Compound & Space group & Theory & Result & measured \\
\hline
Hf5VC6 & C2/m, #12 & linear response in r²SCAN & dimensionless e-ph coupling constant 0.69 & - \\
Ti3CN2 & P-3m1, #164 & r2SCAN meta-GGA & electrical resistivity at 300 K 16.6 uOhm cm & - \\
(SF3)(BF4) & P23 & r²SCAN+rVV10 & enthalpy of formation -2.37 eV/atom & (SF3)(BF4) (phase not stated): formation enthalpy = -2025 kJ/mol (298 K) \\
calcite-type aluminum orthoborate & R-3c, #167 & r2SCAN meta-GGA & net spin moment 0.00 Bohr magnetons per atom & - \\
Re2IrB6 & P-62m, #189 & r2SCAN meta-GGA & enthalpy of formation -0.35 eV/atom & - \\
Ti3Mn4Co5Ge4 & R3m & r2SCAN meta-GGA & average volume per atom 12.1 Å^3/atom & - \\
scheelite-type strontium molybdate & I4_1/a, #88 & HSE06 hybrid DFT & computed band gap E_g 5.41 eV & - \\
Rb3Ca2VMo2O12 & Cc & DD-RSH-CAM with spin-orbit coupling & computed band gap E_g 6.92 eV & - \\
BeCdZn2P4 & P2_1, #4 & r2SCAN meta-GGA & average volume per atom 17.2 Å^3/atom & - \\
Al4Si & I4/m & r2SCAN meta-GGA & net spin moment 0.00 Bohr magnetons per atom & - \\
Mo6IrSi & Pm-3, #200 & DFT (PBEsol) & K_0 287 GPa & - \\
Mg11HgAs8 & Cc, #9 & r²SCAN+rVV10 & average volume per atom 23.6 Å^3/atom & - \\